{"formula": "amorphous Ga-Zn-O with Ga:Zn = 2:1", "case": "Ga atom (neighbours O at 1.81, 1.84, 1.87 and 1.89 Å; nearest metal Ga at 3.09 Å), defect-free, quenched sample 7", "xc": "HSE06 ΔSCF on r2SCAN geometries", "remark": "not checked against measurements; a learned potential made the glass", "gallium 2p core-level binding energy minus its mean value in the film without defects [eV]": 0.03}
{"formula": "zinc-blende gallium arsenide", "sg": "F-43m", "case": "Os-for-Ga substitution, charge +1, atom: Ga with 4 As at 2.44 to 2.50 Å, 4.0 Å from the defect", "xc": "HSE06 ΔSCF on r2SCAN geometries", "remark": "such values missed their lab check, which had only other elements; one k-point can split like atoms by about 0.3 eV", "Ga 2p core-level shift relative to the perfect crystal [eV]": 0.17}
{"formula": "a-InGaZnO (In:Ga:Zn = 3:2:1)", "case": "Ga atom (neighbours O at 1.87, 1.89, 1.92, 1.94 and 2.02 Å; nearest metal Ga at 3.05 Å; 2.59 Å from the defect) at interstitial H (charge +1; as a hydroxyl; nearest metals Ga at 2.4 Å, Ga at 2.6 Å, Ga at 2.6 Å, In at 2.6 Å and In at 2.9 Å)", "xc": "LAK ΔSCF on r2SCAN geometries", "remark": "not checked against measurements; a learned potential made the glass; without the cell's charged background, about 0.2 eV higher per unit of positive charge", "gallium 2p core-level binding energy minus its mean value in the film without defects [eV]": 0.38}
{"formula": "amorphous In-Ga-O with In:Ga = 1:5", "case": "Ga atom (neighbours O at 1.80, 1.84, 1.84 and 1.85 Å; nearest metal Ga at 2.90 Å; 2.68 Å from the defect) at an O vacancy (charge +2; the missing O was bonded to 3 Ga; nearest metals Ga at 2.1 Å, Ga at 2.3 Å, Ga at 2.7 Å, Ga at 2.7 Å and Ga at 3.8 Å)", "xc": "r2SCAN ΔSCF", "remark": "not checked against measurements; a learned potential made the glass; without the cell's charged background, about 0.2 eV higher per unit of positive charge", "gallium 2p core-level binding energy minus its mean value in the film without defects [eV]": 0.37}
{"formula": "amorphous In-Ga-Zn oxide (In:Ga:Zn = 2:1:1)", "case": "Ga atom (neighbours O at 1.82, 1.84 and 1.90 Å; H at 1.60 Å; nearest metal Ga at 3.06 Å; 1.6 Å from the defect) at an O vacancy holding one H (charge -1; as H on metal; the missing O was bonded to 2 In and 1 Ga; nearest metals In at 2.0 Å, In at 2.1 Å, Ga at 2.1 Å, Zn at 2.7 Å and Zn at 3.2 Å)", "xc": "LAK ΔSCF on r2SCAN geometries", "remark": "not checked against measurements; a learned potential made the glass; it may ionize in a larger cell; metals trap two of the electrons, and in HSE06 such forms are almost never as stable as charge +1; without the cell's charged background, about 0.2 eV higher per unit of positive charge", "gallium 2p core-level binding energy minus its mean value in the film without defects [eV]": -0.31}
{"formula": "amorphous Ga-Zn-O with Ga:Zn = 1:2", "case": "Ga atom (neighbours O at 1.80, 1.84 and 1.85 Å; H at 1.68 Å; nearest metal Zn at 2.93 Å; 1.68 Å from the defect) at an O vacancy holding one H (charge +1; as H on metal; the missing O was bonded to 1 Ga and 2 Zn; nearest metals Ga at 1.8 Å, Zn at 1.9 Å, Zn at 2.6 Å, Zn at 3.4 Å and Ga at 3.4 Å)", "xc": "r2SCAN ΔSCF", "remark": "not checked against measurements; a learned potential made the glass; without the cell's charged background, about 0.2 eV higher per unit of positive charge", "gallium 2p core-level binding energy minus its mean value in the film without defects [eV]": 0.10}
{"formula": "amorphous Ga-Zn-O with Ga:Zn = 5:1", "case": "Ga atom (neighbours O at 1.83, 1.85 and 1.87 Å; H at 1.55 Å; nearest metal Ga at 3.08 Å; 1.55 Å from the defect) at an O vacancy holding one H (charge -1; as H on metal; the missing O was bonded to 3 Ga and 1 Zn; nearest metals Ga at 1.6 Å, Ga at 1.7 Å, Ga at 2.3 Å, Zn at 2.6 Å and Ga at 3.4 Å)", "xc": "r2SCAN ΔSCF", "remark": "not checked against measurements; a learned potential made the glass; metals trap two of the electrons; without the cell's charged background, about 0.2 eV higher per unit of positive charge", "gallium 2p core-level binding energy minus its mean value in the film without defects [eV]": -0.32}
{"formula": "fully strained Al0.25Ga0.75N on (0001) GaN", "case": "Ga atom (bonded to 3 N at 1.97 to 2.08 Å and 1 Ga at 2.66 Å; 1.8 Å from the defect's centre; 6.1 Å into the GaN from the interface at the Ga face (0001) of GaN) at an N vacancy (charge -1; 6.2 Å into the GaN from the interface at the N face (000-1) of GaN) in a stack", "xc": "r2SCAN ΔSCF on HSE06 geometries", "remark": "atoms' shifts narrowly missed their lab check; one small model of the interface; the alloy is an ordered stand-in", "change in the same atom's Ga 2p binding energy on introducing the defect [eV]": -0.85}
{"formula": "a-InGaZnO (In:Ga:Zn = 2:1:3)", "case": "Ga atom (neighbours O at 1.82, 1.83, 1.84 and 1.87 Å; nearest metal Zn at 2.96 Å), defect-free, quenched sample 5", "xc": "LAK ΔSCF on r2SCAN geometries", "remark": "not checked against measurements; a learned potential made the glass", "gallium 2p core-level binding energy minus its mean value in the film without defects [eV]": -0.04}
{"formula": "amorphous HfO2 on amorphous InGaZnO4", "case": "Ga atom (bonded to 3 O at 1.91 to 2.00 Å and 1 In at 2.96 Å; 1.6 Å from the defect's centre; 6.6 Å into the amorphous InGaZnO4 from the other interface) at an O vacancy (charge 0; 6.5 Å into the amorphous InGaZnO4 from the interface) in a stack", "xc": "HSE06 ΔSCF", "remark": "atoms' shifts narrowly missed their lab check; one small model of the interface", "change in the same atom's Ga 2p binding energy on introducing the defect [eV]": -0.51}
{"formula": "a-InGaZnO (In:Ga:Zn = 1:1:4)", "case": "metal with a share of the trapped electrons at interstitial H (charge -1; with two electrons trapped on metals)", "xc": "LAK ΔSCF on r2SCAN geometries", "remark": "not checked against measurements; a learned potential made the glass; without the cell's charged background, about 0.2 eV higher per unit of positive charge; most sites may ionize in a larger cell; some sites aren't minima in HSE06; some sites include a lasting rearrangement of the glass; most sites are probably less stable than at charge +1", "avg. ΔBE(Ga 2p) (5 Ga sites, vs. mean Ga BE of the defect-free film) [eV]": -0.66, "lowest Ga 2p binding energy shift among 5 Ga sites with respect to the Ga average in the defect-free film [eV]": -1.29, "Ga 2p BE shift vs. the defect-free film's Ga mean (highest of 5 sites occupied by Ga) [eV]": -0.05}
{"formula": "Ga2O3 with an amorphous structure", "case": "Ga atom (neighbours O at 1.82, 1.84 and 1.87 Å; H at 1.53 Å; nearest metal Ga at 3.05 Å; 1.53 Å from the defect) at an O vacancy holding one H (charge -1; as H on metal; the missing O was bonded to 3 Ga; nearest metals Ga at 1.9 Å, Ga at 1.9 Å, Ga at 2.0 Å, Ga at 2.6 Å and Ga at 3.2 Å)", "xc": "LAK ΔSCF on r2SCAN geometries", "remark": "not checked against measurements; a learned potential made the glass; metals trap two of the electrons; without the cell's charged background, about 0.2 eV higher per unit of positive charge", "gallium 2p core-level binding energy minus its mean value in the film without defects [eV]": 0.01}
{"formula": "a-InGaZnO (In:Ga:Zn = 1:2:1)", "case": "Ga atom (with a share of the trapped electrons; neighbours O at 1.86, 1.88 and 1.91 Å; nearest metal In at 2.76 Å; 1.31 Å from the defect) at an O vacancy with one H 3.9 Å away (charge -1; as H on metal; the missing O was bonded to 2 Ga and 1 Zn; the metals nearest to the vacant site are Ga at 1.3 Å, Ga at 2.1 Å, In at 2.1 Å, Ga at 3.3 Å and Ga at 3.4 Å)", "xc": "LAK ΔSCF on r2SCAN geometries", "remark": "not checked against measurements; a learned potential made the glass; metals trap two of the electrons, and in HSE06 such forms are almost never as stable as charge +1; without the cell's charged background, about 0.2 eV higher per unit of positive charge", "gallium 2p core-level binding energy minus its mean value in the film without defects [eV]": -0.58}
{"formula": "amorphous SiO2 on amorphous InGaZnO4 (model 2)", "case": "Ga atom (bonded to 3 O at 1.82 to 1.89 Å and 1 N at 1.91 Å; bonded to the added N; 4.1 Å into the amorphous InGaZnO4 from the interface) at an O vacancy with added N (charge -1; 2.2 Å into the amorphous InGaZnO4 from the interface) in a stack", "xc": "HSE06 ΔSCF", "remark": "atoms' shifts narrowly missed their lab check; one small model of the interface; includes a wider rearrangement of the stack", "change in the same atom's Ga 2p binding energy on introducing the defect [eV]": -0.49}
{"formula": "bixbyite indium oxide", "sg": "Ia-3", "case": "pair made of a Ga-for-In substitution and a Si-for-In substitution, charge +1, on the In site with 6 O at 2.13 to 2.23 Å, atom: Ga with 5 O at 1.91 to 2.18 Å, part of the defect", "xc": "PBEsol ΔSCF on r2SCAN geometries", "remark": "such values missed their lab check, which had only other elements", "ΔEB(Ga 2p) relative to Ga_In (q = 0) [eV]": 0.27}
{"formula": "amorphous In-Ga-O with In:Ga = 1:2", "case": "Ga atom (neighbours O at 1.81, 1.85 and 1.87 Å; H at 1.59 Å; nearest metal In at 3.35 Å; 1.59 Å from the defect) at an O vacancy holding one H (charge -1; as H on metal; the missing O was bonded to 3 Ga; nearest metals Ga at 1.6 Å, Ga at 2.1 Å, Ga at 2.9 Å, In at 3.1 Å and In at 3.4 Å)", "xc": "LAK ΔSCF on r2SCAN geometries", "remark": "not checked against measurements; a learned potential made the glass; metals trap two of the electrons, and in HSE06 such forms are almost never as stable as charge +1; includes a lasting rearrangement of the glass; without the cell's charged background, about 0.2 eV higher per unit of positive charge", "gallium 2p core-level binding energy minus its mean value in the film without defects [eV]": -0.18}